Calculated properties

Formula	Symmetry	Case	Method	Total energy per atom referenced to zero strain [meV/atom]	Uniaxial stress (+ tensile, − compressive) [GPa]
SiO2	Pna21	+2.4% [001] uniaxial strain	PBEsol	1.328	1.410
HfSSe	P3m1	+1.5% [1-100] uniaxial strain	PBE+D3(BJ)	1.911	1.839